First-principles data

We ran r2SCAN+rVV10 on a parallel bilayer of MoGe2N4 sliding from AbBcBbA BcCaCcB to AbBcBbA CaAbAaC stacking (anion positions in capital letters, lowest atomic plane first) (remark: not checked against measurements) and found that its change in the electrostatic potential jump, upper minus lower vacuum is -240.5 mV, its 2D ferroelectric polarization (half the magnitude of the out-of-plane dipole change per area on switching) is 1.065 pC/m, its binding energy between the layers is 27.19 meV/Å^2, its potential energy barrier for sliding one layer over the other is 17.86 meV per unit cell, its interlayer sliding barrier per unit area is 2.297 meV/Å^2 and its maximum lateral force per unit area during interlayer sliding is 674 MPa.
We ran LAK on r2SCAN geometries on an O atom (bonded to 2 In and 2 Zn; to 1 In and 3 Zn without the defect; 2.84 Å from the defect) at interstitial H (charge -1; as a hydroxyl; nearest metals Zn at 2.5 Å, Zn at 2.6 Å, Zn at 2.7 Å, Zn at 2.7 Å and Zn at 2.8 Å) in non-crystalline In-Zn oxide of metal composition In:Zn = 1:3 (remark: such values missed their lab check; a learned potential made the glass; it may ionize in a larger cell; metals trap two of the electrons, and in HSE06 such forms are almost never as stable as charge +1; includes a lasting rearrangement of the glass) and found that its C_Q (e²qQ/h) of ¹⁷O is -0.56 MHz.
When a free-standing (111) slab of nonpolar orthorhombic (Pbcn) ZrO2 with 5 cation layers (planes indexed using lattice constants 5.0, 5.6, 5.2 Å, after adsorption of 4 H2O on each face of the 48 Å² cell) is calculated with r2SCAN+rVV10 (remark: not checked against measurements; the Pbcn crystal isn't quite a minimum; the bare film is only metastable; some molecules are loosely bound and turn easily; sensitive to the arrangement of H), the ΔIP vs. bare film (bulk VBM reference, mean of both surfaces) is -0.34 eV.
When lithium- and phosphorus-codoped wurtzite AlN, with 12.5% and 12.5% of cation sites occupied, respectively (cell relaxed to zero stress, single Al36Li6P6N48 SQS, all units switched together via the layered hexagonal phase) is calculated with r2SCAN+rVV10 (remark: not checked against measurements), the ΔE_sw (switching barrier) is 150.1 meV per formula unit, the energy offset of the reversed-polarization state from the starting state, without dopant migration is -53.1 meV per formula unit and the c-axis spontaneous polarization, half the polarization change on switching is 130.8 μC/cm2.
When B on Si's site next to Zr on Si's site in alpha-quartz SiO2 (space group P3221) (charge 0, spin 1/2, about C1 symmetry, nucleus: Zr with 5 O at 1.91 to 2.84 Å, part of the defect, 2.06 Å from the atom with the most spin) is calculated with PBEsol on HSE06 geometries, the ⁹¹Zr quadrupole coupling constant C_Q is 33.4 MHz and the Voronoi spin population of the atom is 0.005 electrons.
When antipolar orthorhombic (Pbca) ZrO2 with Nd on 6.25% of the cation sites and compensating vacancies on 1.56% of the O sites (clamped to the polar phase's (111) plane at -2% biaxial strain, in its own lowest orientation, one quasi-random Zr30Nd2O63 cell) is calculated with DFT (PBEsol) (remark: not checked against measurements), the pseudocubic short-axis length is 5.013 Å, the pseudocubic lattice parameter b_pc, with a_pc ≤ b_pc ≤ c_pc is 5.071 Å and the max(a_pc, b_pc, c_pc) is 5.233 Å.
When gaseous InC9H23N2O in the saturated vapor over solid In2(C7H17N2O)2(Me)4 (C7H17N2O has SMILES CN(C)CC([O-])CN(C)C) (molecular crystal, space group P-1, 1 formula unit per primitive cell, an ordered model of a disordered crystal) is calculated with rev-vdW-DF2 (remark: this method missed its lab check on differences between like compounds; melting and decomposition are ignored; this method overstates metal-organics' vapor pressures, on average over tenfold; a very soft mode may overstate the entropy and pressure; this functional's sublimation energies depend on the pseudopotentials), the mol. frac. at temp. where VP is 1 Torr is 0.22.
When a substitutional O impurity at the C site paired with a substitutional Ti impurity at the Si site in 4H-SiC (4H polytype, charge +1, spin 1/2, on the hexagonal site of C and the quasi-cubic site of Si, about Cs symmetry, nucleus: C with 3 Si at 1.85 to 1.86 Å and 1 Ti at 2.14 Å, 2.14 Å from the atom with the most spin) is calculated with r2SCAN on HSE06 geometries, the Voronoi spin population of the atom is 0.014 electrons.
We ran hybrid DFT (HSE06) on a substitutional Cd impurity at the Ga site paired with a substitutional Mg impurity at the Ga site in GaN (net spin moment: 1 μB for charge -1, 0 μB for charge -2) (remark: the pair isn't bound at some charges; such values missed their lab check) and found that its Franck–Condon shift d_FC in charge state -1, from the geometry of charge state -2 is 0.43 eV, its Huang–Rhys factor in charge state -1, starting from the geometry of charge state -2 is 11, its ħΩ (charge -1, -1/-2 configuration coordinate) is 31 meV, its Franck–Condon shift d_FC in charge state -2, from the geometry of charge state -1 is 0.52 eV, its Huang–Rhys factor in charge state -2, starting from the geometry of charge state -1 is 12 and its ħΩ (charge -2, -1/-2 configuration coordinate) is 36 meV.
When the reaction Co(tmeda)* → Co(CH3N(CH2)CH2CH2N(CH3)CH3)* + H* on Co/Si-terminated CoSi2(110) (tmeda: tetramethylethylenediamine) is calculated with optB88-vdW//rev-vdW-DF2 (remark: the same calculation in rev-vdW-DF2 missed its lab check), the activation barrier relative to the adsorbed reactant is 1.28 eV.
We ran rev-vdW-DF2 on an ordered monolayer of the carboxylic acid C8H8O2 (R-COOH → RCOO* + H*, R = benzyl, H* on a surface anion) on clean α-Al2O3(0001) surface (molecules packed at 2.56 per nm², 1 to a cell) (remark: this kind of calculation missed its lab check; such tilts were far too large) and found that its polar angle of the tail axis measured from the substrate normal is 104 degrees.
We ran PBEsol on HSE06 geometries on an O vacancy with added F (charge +1; 5.7 Å into the amorphous SiO2 from the interface; nearest its centre are F at 0.2 Å, Si at 1.6 Å and O at 2.5 Å) in a stack of a-SiO2 on a-InGaZnO4 (remark: atoms' shifts narrowly missed their lab check; one small model of the interface) and found that its defect-induced Si 2p BE shift in the initial-state approximation (one atom, 1.6 Å from the defect center) is 0.27 eV, its defect-induced O 1s BE shift in the initial-state approximation (one atom, 2.5 Å from the defect center) is 0.16 eV, its defect-induced O 1s BE shift in the initial-state approximation (one atom, 2.6 Å from the defect center) is 0.22 eV, its defect-induced O 1s BE shift in the initial-state approximation (one atom, 2.7 Å from the defect center) is 0.14 eV, its defect-induced O 1s BE shift in the initial-state approximation (one atom, 2.8 Å from the defect center) is 0.34 eV and its defect-induced O 1s BE shift in the initial-state approximation (one atom, 2.9 Å from the defect center) is 0.30 eV.